Computed values

Compound  System  Method  Remark  Work function after adsorption [eV]
clean Co(0001) surface  adsorbed product of the step SiH2Cl* → SiH2* + Cl* (earlier: SiH2Cl2 dissociates at its bond to Cl), at a coverage of 1.19/nm²  r2SCAN on r2SCAN+rVV10 geometries  the product may have lower forms  4.69
clean Cu(100) surface  adsorbed product of the step ZnEt2 → ZnEt* + Et*, at a coverage of 0.99/nm²  r2SCAN on r2SCAN+rVV10 geometries  the product may have lower forms  4.33
clean Al(111) surface  adsorbed product of the step WF5* → WF4* + F* (earlier: WF6 dissociates at its bond to F), at a coverage of 0.91/nm²  r2SCAN on r2SCAN+rVV10 geometries  not fully relaxed in its magnetic state; may be in another magnetic state; the product may have lower forms  4.39
fully oxygen-covered TiN(111), with the O adatoms extending the N sublattice and a third of them carrying H  adsorbed product of the step O-H* + AlMe3 → O-AlMe2* + CH4, at a coverage of 1.08/nm²  r2SCAN on r2SCAN+rVV10 geometries  an idealized termination; the product may have lower forms  4.23
clean W(110) surface  intact adsorbed TiCl4, at a coverage of 0.88/nm²  r2SCAN on r2SCAN+rVV10 geometries  at best metastable, as a reacted form is lower  4.60
clean Mo(110) surface  reacted SiH3(NMe2) (split into C2H6NSi (on Mo) and 3 × H (on Mo)), at a coverage of 0.89/nm²  r2SCAN on r2SCAN+rVV10 geometries  other products may be lower  4.02
Ru(0001), with a full layer of H in fcc hollows  intact adsorbed PhSH, coverage 0.99 per nm²  r2SCAN on r2SCAN+rVV10 geometries  -  4.66
bare Ti(0001)  adsorbed product of the step MoCl5 → MoCl4* + Cl*, coverage 0.84 per nm²  r2SCAN on r2SCAN+rVV10 geometries  the product may have lower forms  3.98
clean Ta(110) surface  reacted SiH(NMe2)3 (split into C6H18N3Si (on Ta) and H (on Ta)), at a coverage of 0.81/nm²  r2SCAN on r2SCAN+rVV10 geometries  other products may be lower  3.50
clean Pt(111) surface  reacted H2O2 (split into 2 × OH (on Pt)), at a coverage of 0.94/nm²  r2SCAN on r2SCAN+rVV10 geometries  other products may be lower  5.71
clean Ni(111) surface  reacted Mo(CO)6 (split into C5MoO5 (on Ni) and CO (on Ni)), at a coverage of 1.20/nm²  r2SCAN on r2SCAN+rVV10 geometries  other products may be lower  5.57
clean Ir(111) surface  intact adsorbed InCl3, at a coverage of 0.98/nm²  r2SCAN on r2SCAN+rVV10 geometries  at best metastable, as a reacted form is lower  6.07